At the r2SCAN level, CaNi5 [Cmcm] shows a max. atomic moment of 0.73 Bohr magnetons, a magnetisation μ0M of 0.38 T, a Fermi-level spin polarization magnitude of 64 % and a lowest energy among non-FM spin configurations, referenced to FM of 28 meV per magnetic atom.
According to PBEsol, the (10-10) surface of calcium nickel boride CaNi₄B [P6/mmm, #191] (no spin) has a γ_surf of 1.99 J/m^2.
According to r2SCAN, the (20-21) intermetallic LaNi₂Zn₃ surface [P6/mmm, #191] (no spin) has a γ_surf of 1.26 J/m^2.
According to r2SCAN, of the electrons alone, at long wavelengths, Hf₂B₂O₇ [Pnma, #62] has an optical index n of 1.981 and an optical birefringence of 0.044.
At the r2SCAN level, the (113) ordered TiGe₀.₅Si₁.₅ surface [Pmmn, #59] shows a γ_surf of 1.51 J/m^2.
At the r2SCAN level, CuV(PO₄)₂ [P2₁/m, #11] (remark: the magnetic order is undecided) shows a max. atomic moment of 0.82 Bohr magnetons, a magnetisation μ0M of 0.00 T and a lowest energy among non-FM spin configurations, referenced to FM of -9 meV per magnetic atom.
At the r2SCAN+rVV10 level, Cd₃Te₂Cl₂ [Amm2, #38] shows a V/N of 32.4 Å3/atom.
At the PBEsol level, the iridium platinum phosphide Ir₃PtP₂ [I4₁md, #109] shows an enthalpy of formation of -0.44 eV atom⁻¹.
According to r2SCAN, SbClF₂ [Ama2, #40] has a V/N of 21.9 Å3/atom.
At the r2SCAN level, Gd8IrTa7O32 [C2] shows a calculated density of 8.84 g cm⁻³, an energy relative to the most stable decomposition products of 18 meV/atom and an energy of cohesion of 7.19 eV atom⁻¹.
At the r2SCAN level, BaZnAsF [P4/nmm, #129] shows a calculated density of 5.75 g cm⁻³, an energy relative to the most stable decomposition products of -25 meV/atom and an energy of cohesion of 3.92 eV atom⁻¹.
According to r2SCAN, the (010) IrOsSbTeSeS surface [Pc, #7] has a VBM depth below vacuum of 5.21 eV.
At the r2SCAN+rVV10 level, Nb4SiSe8 [P63mc] shows an enthalpy of formation of -0.88 eV atom⁻¹.
At the r2SCANh level, Sr₄La₂Bi₂Mg₃NiTa₂Sb₂O₂₄ [P-1, #2] (remark: the magnetic order is undecided) shows a max. atomic moment of 1.71 Bohr magnetons, a magnetisation μ0M of 0.05 T and a lowest energy among non-FM spin configurations, referenced to FM of 0.0 meV per magnetic atom.
At the r2SCAN+rVV10 level, the (001) surface of CsRbPdGe2 [P-1] shows a vacuum work function of 1.49 eV.
At the r2SCAN level, intermetallic ScMgPd₂ [Fm-3m, #225] shows a calculated density of 6.95 g cm⁻³, an energy relative to the most stable decomposition products of -5 meV/atom, an energy of cohesion of 4.32 eV atom⁻¹ and a total density of states (TDOS) at EF of 0.57 per eV per atom.
At the r2SCAN level, the cobalt aluminum silicide Co₃AlSi₅ [Imm2, #44] shows a mean energy for a set of vacant lattice sites of 1.36 eV.
At the r2SCAN level, the strontium calcium cadmium oxide SrCa₃CdO₅ [Immm, #71] shows an energy relative to the most stable decomposition products of 92 meV/atom.
At the HSEsol level, the potassium protactinium phosphide KPaP₂ [R-3m, #166] shows a magnetic moment per atom of 0.00 μ_B/atom.
According to HSE06, the strontium platinum oxide Sr₂PtO₄ [Pbam, #55] has a calculated lowest direct bandgap of 2.72 eV and a calculated band gap with SOC of 2.54 eV.
According to r2SCAN, the (10-10) surface of CsHf2Te3 [P-6m2] has a γ_surf of 0.36 J/m^2.
According to r2SCAN, the scandium vanadium carbide Sc₁₀V₁₀C₁₉ [R-3m, #166] has a magnetic moment per atom of 0.00 μ_B/atom.
At the r2SCAN level, a Nᵢ center in intermetallic Zr₂TiNi₂ [Pnnm, #58] shows a binding energy Eb of one inserted N atom of 4.39 eV, a relaxation volume of one N interstitial of 0.9 Å^3 and a N-induced change in net cell magnetic moment (one atom added) of 0.00 Bohr magnetons.
At the r2SCAN+rVV10 level, intermetallic CdBi₂ [Pnnm, #58] shows a magnetic moment per atom of 0.00 μ_B/atom.